DFT results

We ran transition-state theory on rev-vdW-DF2//r2SCAN+rVV10 (no better than guessing on published processes) on the initial uptake of tetrakis(dimethylamido)hafnium after the inhibitor butylphosphonic acid (100 Pa; a full layer wherever it stays) on clean (110) surface of molybdenum in comparison with amorphous HfO2 bearing 6.7 OH per square nanometer (partial pressure of the precursor: 10 Pa) (remark: this method missed its lab check on sticking probabilities; first steps on ideal surfaces, not a film's selectivity; one patch of a glass that a learned potential made; this approach missed its lab check on selectivity; uptake on HfO2 is rough; uptake on Mo(110) may be too low) and found that its log10 of the relative uptake rate on Mo(110) versus HfO2 at 150 °C is -62.6 and its log10 of the relative uptake rate on Mo(110) versus HfO2 at 250 °C is -50.3.